Sr2Rh5B4 (Fmmm), r2SCAN structure, axes a < b < c / LAK / a-axis ρ₀λ figure of merit in the constant-mean-free-path approximation: 18.1 ×10⁻¹⁶ Ω m² / ρλ along the b axis at constant λ: 20.8 ×10⁻¹⁶ Ω m² / (ρ₀λ)_c, constant mean free path: 20.1 ×10⁻¹⁶ Ω m² / resistivity × mean free path (constant MFP, based on direction-averaged conductivity): 19.6 ×10⁻¹⁶ Ω m²
LiCaSi2 (Pnma, No. 62), at the r2SCAN equilibrium geometry, lattice constants ordered b < a < c / HSE06 / a-axis ρ₀λ figure of merit in the constant-mean-free-path approximation: 37.7 ×10⁻¹⁶ Ω m² / ρλ along the b axis at constant λ: 16.3 ×10⁻¹⁶ Ω m² / (ρ₀λ)_c, constant mean free path: 50.9 ×10⁻¹⁶ Ω m² / resistivity × mean free path (constant MFP, based on direction-averaged conductivity): 27.9 ×10⁻¹⁶ Ω m²